Calculated properties

MS-PBEl run on Ti3Co2Ir3 (P-62m) finished: computed band gap = 0.00 eV